Relaxed structures from a DFT study of the reaction WO2* → WO* + O* on Si-terminated tetragonal WSi2(112) precovered with 12.1 O per nm²

They can include metastable forms and reference structures, such as a clean host or a free molecule. Learned potentials proposed many of the starting structures, and made any amorphous part.

A slab (O15Si60W24), relaxed in rev-vdW-DF2 with the first 48 atoms held:
99
Lattice="12.8777 0 0 -3.2607 9.6582 0 0 0 25" pbc="T T F"
Si 3.079 3.092 6
Si 9.518 3.092 6
Si -0.154 6.311 6
Si 6.285 6.311 6
Si 3.051 9.531 6
Si 9.49 9.531 6
Si 5.51 2.3 6.67
Si 11.949 2.3 6.67
Si 2.276 5.519 6.67
Si 8.715 5.519 6.67
Si -0.957 8.739 6.67
Si 5.482 8.739 6.67
W 1.479 1.485 7.322
W 7.918 1.485 7.322
W 4.685 4.705 7.322
W 11.124 4.705 7.322
W 1.451 7.924 7.322
W 7.89 7.924 7.322
Si 3.887 0.671 7.973
Si 10.326 0.671 7.973
Si 0.654 3.89 7.973
Si 7.093 3.89 7.973
Si 3.86 7.109 7.973
Si 10.299 7.109 7.973
Si 3.085 3.098 8.643
Si 9.524 3.098 8.643
Si -0.148 6.317 8.643
Si 6.29 6.317 8.643
Si 3.057 9.537 8.643
Si 9.496 9.537 8.643
W 5.493 2.283 9.294
W 11.932 2.283 9.294
W 2.26 5.503 9.294
W 8.699 5.503 9.294
W -0.973 8.722 9.294
W 5.465 8.722 9.294
Si 1.462 1.468 9.946
Si 7.901 1.468 9.946
Si 4.668 4.688 9.946
Si 11.107 4.688 9.946
Si 1.435 7.907 9.946
Si 7.874 7.907 9.946
Si 3.893 0.676 10.616
Si 10.332 0.676 10.616
Si 0.66 3.896 10.616
Si 7.099 3.896 10.616
Si 3.866 7.115 10.616
Si 10.304 7.115 10.616
W 3.064 3.098 11.22
W 9.537 3.076 11.205
W -0.159 6.306 11.207
W 3.058 9.531 11.203
W 9.485 9.517 11.249
W 6.256 6.301 11.305
Si 5.566 2.314 11.928
Si 8.768 5.488 11.95
Si 11.882 2.231 12.018
Si -0.937 8.772 12.005
Si 5.4 8.755 12.002
Si 2.176 5.484 12.12
Si 11.258 4.692 12.515
Si 1.546 8.022 12.549
Si 1.553 1.514 12.567
Si 8.037 1.527 12.561
Si 4.693 4.677 12.703
Si 7.983 7.961 12.67
W 3.972 0.776 13.147
W 7.224 3.879 13.146
W 0.599 3.808 13.212
W 3.833 7.143 13.248
W 10.408 7.106 13.161
W 10.312 0.627 13.268
Si 6.746 6.203 13.823
O 3.634 2.25 14.486
O -0.533 7.153 14.504
O 5.95 0.778 14.592
Si -2.711 9.051 14.61
Si 12.108 2.248 14.701
O 9.126 3.94 14.671
Si 5.462 8.778 14.692
O 12.214 0.519 14.842
Si 10.055 5.326 14.79
O 5.587 7.053 14.761
Si -0.115 5.524 14.949
Si 0.022 8.747 14.909
Si 4.471 3.532 14.995
Si 2.629 5.755 14.965
Si 2.886 8.803 15.036
Si 6.749 2.226 15.053
Si 9.53 2.269 15.067
O -1.425 9.32 15.621
O 3.507 4.612 15.765
O -1.536 5.199 15.822
O 1.409 8.579 15.841
O 8.137 1.976 15.932
O 10.953 2.501 15.91
O 1.244 5.81 15.874
O 4.309 8.959 15.923
O 5.646 3.013 16.024
